Simulation summary

a mean-field microkinetic model on r2SCAN+rVV10//rev-vdW-DF2 (worse than guessing on published processes) gives thermal ALD of Al3Sc on Al/Sc-terminated Al3Sc(111) from Sc(N(CH3)2)3, then Al(N(CH3)2)3, then H2 (doses: 10 Pa for 2 s then 100 Pa for 10 s then 100 Pa for 10 s, with 5 s purges) (remark: this model missed its lab check; growth from the precursor alone may be false; the model has no sink for the precursor's carbon, so any that stays limits growth; saturation is unsure, as dense layers rebuild the surface; no growth of Al3Sc, with solid ScN favoured; that may be false, as this functional puts deposition too far uphill; not yet steady; deposition starts late, within 200 more cycles) a net Sc growth per cycle (400 °C) of 0.060 atoms/nm².
DFT-PBEsol predicts that Pd migration by the interstitial mechanism in wurtzite ZnO [P63mc] (path: the lowest for long-range travel within one plane, charge +1) (remark: a rival form or path lies close; not checked against measurements) has a migration volume (positive if pressure raises the barrier) of 0.1 Å³.
RPBE predicts that O diffusion along the Σ5 (001) twist grain boundary in bcc Mo (remark: the same calculation in r2SCAN missed its lab check) has a migration barrier of the interstitial O (along [310]) of 0.88 eV and a migration barrier of the interstitial O (along [-130]) of 0.88 eV.
transition-state theory on RPBE with PBEsol's prefactor gives an isolated Mg adatom at a close-packed step edge of Nb(110) (remark: the same calculation in r2SCAN+rVV10 missed its lab check on barriers; the slab's magnetism may be an artefact) a rate per path of hopping on the terrace (25 °C) of 8e+10 s⁻¹.
DFT-r2SCAN predicts that an O atom (bonded to 4 Zn; 2.81 Å from the defect) at an O vacancy (charge 0; the missing O was bonded to 3 In and 2 Zn; nearest metals Zn at 1.6 Å, In at 1.9 Å, In at 2.4 Å, Zn at 2.4 Å and In at 2.7 Å) in amorphous In-Zn-O with In:Zn = 1:2 (remark: not checked against measurements; a learned potential made the glass; includes a lasting rearrangement of the glass; with the core hole its sign may differ) has an initial-state O 1s binding-energy shift (relative to its element's mean in the defect-free film) of 0.21 eV and an initial-state O 1s binding-energy shift (relative to the same atom without the defect) of 0.03 eV.
rev-vdW-DF2 predicts that cleavage of W(CH3)6* into W(CH2)(CH3)5* + H* on a tetragonal WSi2(112) slab terminated by Si and pre-covered by 3.2 N(CH3)2 per nm² (A = 1.24 nm²) has a C-H distance in the transition state (breaking bond) of 2.02 Å, a magnitude of the transition state's imaginary frequency (rigid slab) of 48 cm-1, a net Bader charge on the adsorbate in the transition state of -0.81 e and a zero-point correction to the forward barrier of -0.20 eV.
LAK on r2SCAN geometries predicts that an O atom (neighbours In at 2.02 Å (which has 5 O), In at 2.07 Å (5 O), In at 2.31 Å (5 O); 2.58 Å from the defect) at interstitial H (charge -1; as H on metal; nearest metals Zn at 1.6 Å, In at 2.3 Å, In at 2.6 Å, Zn at 3.7 Å and Ga at 3.7 Å) in amorphous 3:1:1 indium-gallium-zinc oxide (remark: such values missed their lab check; a learned potential made the glass; usually not the lowest form at this charge; includes a lasting rearrangement of the glass) has a quadrupole coupling C_Q of ¹⁷O of 4.34 MHz and a field-gradient asymmetry η of 0.62.
RPBE//rev-vdW-DF2 predicts that Ta(CH3)3Cl2 on the Si-terminated (10-12) surface of TaSi2 precovered with 6.5 I/nm² (A = 1.53 nm²) (remark: the same calculation in rev-vdW-DF2 missed its lab check on clean surfaces; the surface itself rearranges; an adsorbed state may be short-lived; the search may have missed a lower arrangement of the layer) has an adsorption energy (negative if bound) of 0.28 eV.
DFT-r2SCAN gives As at the O position in baddeleyite (ZrO2) (O site surrounded by 3 Zr atoms averaging 2.09 Å away, m_tot(q = +6) = 1 μB, m_tot(q = +5) = 0 μB, q = +6 not in its ground-state configuration) (remark: it has rearranged away from the named sites; one charge is never the lowest (negative U); an unsure charge correction; one charge would lose its carrier to a band; the host also self-traps holes; such energies were too low in their lab check) a vertical photoionization energy (hole release from charge +6) of 0.49 eV.
HSE06-D3(BJ)//r2SCAN+rVV10 predicts that the reaction Hf* + 4 Cl* + 3 NH3(g) → Hf vacancy + HfCl(NH2)3(g) + 3 HCl(g) at a top Hf atom (originally bonded to 4 O and 3 Cl) on chlorinated monoclinic HfO2(-111), with 9.2 Cl per nm² (1.31 nm² cell) (remark: r2SCAN+rVV10 missed its lab check on which materials etch; includes the strain of a crowded layer; may include a rearrangement of the surface) has an overall reaction energy per atom removed of 4.84 eV.
TASK on r2SCAN geometries predicts that aluminum-doped diamond (Fd-3m, 3.12% of C sites substituted, 5.5×10²¹ cm⁻³) (periodic dopants in the neutral charge state, lattice vectors of the r2SCAN-relaxed undoped host, spin-orbit effects omitted) (remark: the same calculation in HSE06 missed its lab check) has a calculated change in the band gap on doping (between the host-like band edges) of -0.600 eV.
PBE0-D3(BJ)/SMD//B3LYP-D4 predicts that the aqueous cleavage of the Si-C bond of Si(OH)3-C6H5 (a cluster model of a low-k film, as made or after a plasma) by acid hydrolysis with H3O⁺ (direct mechanism with no adduct intermediate, 3 additional explicit waters, etchant concentration 1 mol/L) (remark: this method missed its lab check; probably too high, as the hydronium must stay beside the bond) has a Gibbs energy barrier at 25 °C (largest rise from the reactants or any minimum reached first) of 117.9 kJ/mol and a log10 of the Eyring rate per bond in s⁻¹ (25 °C, 1 mol/L of etchant) of -7.9.
r2SCAN molecular dynamics predicts that the recoil ejection of F from the surface of AlN(0001), with three F for every four top Al atoms (kick along the outward normal to the F atom, which has 1 F-Al bond to the surface and is outermost, 1.00 nm² cell at 0 K, one trajectory after a recoil of 8.022 eV) (remark: the fragment may still share charge with the slab where its flight was stopped) has a kinetic energy of the F along the normal (at 6.18 fs) of 6.48 eV, a kinetic energy of the F along the normal (at 13.32 fs) of 4.62 eV, a kinetic energy of the F along the normal (at 20.29 fs) of 3.46 eV, a kinetic energy of the F along the normal (at 30.09 fs) of 2.46 eV and a kinetic energy of the F along the normal (at 41.41 fs) of 1.97 eV.
r2SCAN with a full core hole gives an O atom (neighbours Ga at 1.86 Å (which has 4 O), Ga at 1.88 Å (5 O), In at 2.10 Å (5 O)) in amorphous In-Ga oxide (In:Ga = 1:2) (defect-free, quenched sample 1, 1 eV broadening, energy scale calibrated to ZnO's measured peak) (remark: not checked against measurements; a learned potential made the glass) a peak cross-section of the O K-edge absorption (1st of 4 peaks) of 1.11 Mb, a peak cross-section of the O K-edge absorption (2nd of 4 peaks) of 0.84 Mb, a peak cross-section of the O K-edge absorption (3rd of 4 peaks) of 0.47 Mb and a peak cross-section of the O K-edge absorption (4th of 4 peaks) of 0.69 Mb.
a mean-field microkinetic model on r2SCAN+rVV10//rev-vdW-DF2 (worse than guessing on published processes) predicts that thermally activated ALD of ruthenium on Ru(10-11) using Ru(η6-C6H5Et)(η4-1,3-C6H8)/H2 cycles (doses: 10 Pa for 2 s then 100 Pa for 10 s, with 5 s purges, PhEt: ethylbenzene, chd: 1,3-cyclohexadiene) (remark: this model missed its lab check; the model has no sink for the precursor's carbon, so any that stays limits growth; no growth of Ru; that may be false, as this functional puts deposition too far uphill) has a net Ru growth per cycle (100 °C) of 0.0095 atoms/nm².
DFT-r2SCAN gives diffusion of interstitial Mg in tetragonal MoSi2 [I4/mmm, no. 139] (remark: not checked against measurements) a migration barrier (within the (001) plane) of 1.91 eV and a upper bound on the migration barrier (in all three dimensions) of 3.71 eV.
r2SCAN + harmonic transition-state theory predicts that H migration by the interstitial mechanism in HfB2 [P6/mmm] (no tunneling, in the fastest direction, within the (001) plane) (remark: not checked against measurements) has a log10 of the diffusivity in m²/s (100 °C) of -14.5, a log10 of the diffusivity in m²/s (400 °C) of -11.1, a log10 of the diffusivity in m²/s (800 °C) of -9.5, an activation energy of diffusion (Arrhenius slope at 400 °C) of 0.57 eV and a log10 of the diffusion prefactor D0 in m²/s (400 °C) of -6.8.
PBEsol on rescaled r2SCAN geometries predicts that a free-standing (111) slab, 2.99 nm thick, of cubic HfN [Fm-3m, no. 225] (23 atomic layers, Hf-terminated on both sides, T = 300 K, transport along [1-21]) (remark: not checked against measurements; a slightly lower magnetic state may exist) has a ballistic conductance per width of 29.1 G₀/nm, a ballistic conductance per cross-sectional area of 0.756 ×10¹⁵ S/m², a ratio to the bulk's ballistic conductance per area of 0.644 and a ratio to the bulk's conductivity (at the same constant relaxation time) of 0.352.
PBE0-D3(BJ)/SMD//B3LYP-D4 predicts that the aqueous oxidation of the Si-Si bond of SiH(NH2)2-SiH3 (a cluster model of silicon-rich nitride) by peracetic acid (3 further explicit waters, etchant at 1 mol/L, multistep oxidation) (remark: this method missed its lab check) has a Gibbs energy barrier at 25 °C (largest rise from the reactants or any minimum reached first) of 32.2 kJ/mol and a log10 of the Eyring rate per bond in s⁻¹ (25 °C, 1 mol/L of etchant) of 7.1.
G0W0@ωB97X-D3(BJ)//ωB97X-D3(BJ) predicts that gaseous SiF4(PMe3) (name: tetrafluoro(trimethylphosphine)silicon) has a binding energy of occupied level 7 (counted from the highest, with levels of like energy grouped) of 15.6 eV, a binding energy of occupied level 8 (counted from the highest, with levels of like energy grouped) of 15.6 eV, a binding energy of occupied level 9 (counted from the highest, with levels of like energy grouped) of 16.1 eV, a binding energy of occupied level 10 (counted from the highest, with levels of like energy grouped) of 16.1 eV, a binding energy of occupied level 11 (counted from the highest, with levels of like energy grouped) of 17.0 eV and a binding energy of occupied level 12 (counted from the highest, with levels of like energy grouped) of 17.4 eV.
LAK on r2SCAN geometries gives an O atom (bonded to 1 In and 2 Ga; 3.67 Å from the defect) at interstitial H (charge -1; as H on metal; nearest metals Ga at 1.8 Å, In at 1.9 Å, Ga at 2.8 Å, Ga at 3.0 Å and Zn at 3.2 Å) in amorphous 1:4:1 indium-gallium-zinc oxide (remark: such values missed their lab check; a learned potential made the glass; usually not the lowest form at this charge) a quadrupole coupling C_Q of ¹⁷O of 5.08 MHz.
r2SCAN+rVV10 gives the reaction SiCl4 → SiCl3* + Cl* (dissociative adsorption) on bare α-Al2O3(0001) (simulation cell of area 1.37 nm²) (remark: not checked against measurements) an adsorption energy before reaction (negative if bound) of -0.71 eV, a reaction energy (from the separated reactants to the product) of -1.95 eV and a reaction energy (from the separated reactants to the product, at the best site found) of -2.22 eV.
BEEF-vdW on rev-vdW-DF2 geometries predicts that an ordered monolayer of the aminosilane C8H21NSi (O-H* + R-SiMe2(NMe2) → O-SiMe2R* + HNMe2, R = butyl) on 4H-SiC (0001) bearing a single OH on each uppermost Si atom (molecular coverage 3.05 nm⁻², 1 per periodic cell) (remark: not checked against measurements; on the hexagonally stacked one of this polytype's two terraces; the reference surface relaxed to a lower form) has a reaction energy per molecule (from the uncoated surface and the gas, negative if favourable) of -0.09 eV.
HSE06 on r2SCAN geometries predicts that an O atom (bonded to 3 Zn; 3.40 Å from the defect) at an O vacancy (charge +2; the missing O was bonded to 2 Ga and 1 Zn; nearest metals Zn at 2.8 Å, Ga at 2.9 Å, Ga at 3.0 Å, Zn at 3.0 Å and Ga at 3.3 Å) in amorphous Ga-Zn-O with Ga:Zn = 1:2 (remark: such values missed their lab check; a learned potential made the glass; includes a lasting rearrangement of the glass) has a quadrupole coupling C_Q of ¹⁷O of 4.30 MHz.
DFT-r2SCAN gives one additional Br atom incorporated in an amorphous TiSi matrix (in one cell, at the highest saddle of the easiest endless path, with nearby atoms Ti 2.40, Ti 2.42, Ti 2.47, Ti 2.68, Ti 3.00 Å away) (remark: a learned potential made the glass; no mode is imaginary here, as the unstable one also moves the host) a vibrational frequency of Br in the fixed host (lowest of three modes) of 42 cm⁻¹, a vibrational frequency of Br in the fixed host (middle of three modes) of 173 cm⁻¹ and a vibrational frequency of Br in the fixed host (highest of three modes) of 257 cm⁻¹.
ωB97X-D3(BJ) predicts that the reactant complex of the gas-phase abstraction TiCpCl3 + SiCl3 → TiCpCl2 + SiCl4 (total electron spin 1/2) has a Ti-Cl distance (bond that the reaction breaks) of 2.22 Å, a Ti-Cl Mayer bond order (bond that the reaction breaks) of 1.08, a Si-Cl distance (bond that the reaction forms) of 3.27 Å and a Si-Cl Mayer bond order (bond that the reaction forms) of 0.06.
r2SCAN+rVV10 gives the reaction Si-O + HBr → Si-Br + H-O of one molecule with one Si-O bond in a-SiOCN containing 11 at.% H (Si40O40N18C10H14 cell) (product state for one 1.63 Å Si–O bond chosen for a low-energy transition state, attacked Si bonded to 4 O, leaving O bonded to 2 Si with a bond angle of 144°) (remark: the glass is a bond-switching model) a Bader charge of the attacked Si of 3.14 e, a Bader charge of the leaving O of -1.47 e, a Bader charge of the molecule's Br of -0.69 e and a Bader charge of the transferred H of 0.64 e.
r2SCAN+rVV10 predicts that one N2 molecule in TiSi2O6 (amorphous) (at rest in the lowest-energy site of one cell, centered 3.12 Å from the nearest atom of the pristine glass, shortest contact N–Ti 2.60 Å) (remark: a learned potential made the glass; bonds of the glass change) has a harmonic wavenumber of the guest with the glass held still (highest mode) of 2500 cm-1, a harmonic wavenumber of the guest with the glass held still (2nd highest mode) of 210 cm-1, a harmonic wavenumber of the guest with the glass held still (3rd highest mode) of 180 cm-1, a harmonic wavenumber of the guest with the glass held still (4th highest mode) of 120 cm-1, a harmonic wavenumber of the guest with the glass held still (5th highest mode) of 90 cm-1 and a harmonic wavenumber of the guest with the glass held still (6th highest mode) of 50 cm-1.
LC-ωPBE-D3(BJ)/SMD//B3LYP-D4 predicts that the aqueous cleavage of the Ta-O bond of TaO(OH)2-OTaO(OH)2 (a cluster model of Ta2O5) by water (4 further explicit waters, in pure water, hydrolysis) (remark: this method missed its lab check; includes the metal's uptake of water; the metal may hold too few waters; forms with a further bridge, which can be much lower, were left out) has a Gibbs energy of the reactant complex relative to the separated reactants (25 °C) of -105.7 kJ/mol, a Gibbs energy of the transition state relative to the separated reactants (Ta-O breaks, 25 °C) of -39.8 kJ/mol and a Gibbs energy of the product complex relative to the separated reactants (25 °C) of -67.5 kJ/mol.
DD-r2SCAN gives C at the La position in A-type La2O3 (total magnetic moment 2 μB for q = -3 and 1 μB for q = -4) (remark: the same atoms are lower as another defect) a transition level above valence band (-3/-4) of 4.85 eV and a transition level below conduction band (-3/-4) of 1.19 eV.
r2SCAN+rVV10 with HSE06 band edges gives Re at the As position in monoclinic As2Se3 [C2/m, no. 12] (4i lattice site, nearest-neighbour shell of 6 Se atoms, mean separation 2.68 Å) (remark: a charge may not be stable; a further charge may be stable; this method missed its lab check) a highest stable charge of 2 e.
optB88-vdW//rev-vdW-DF2 gives SiHCl3 adsorbed on Si-terminated NbSi2(10-12) precovered with 6.5 Br per nm² (1.53 nm² cell) (remark: the same calculation in rev-vdW-DF2 missed its lab check on clean surfaces; the surface itself rearranges; an adsorbed state may be short-lived) a change in adsorption energy from the clean surface (positive if weaker) of 0.05 eV.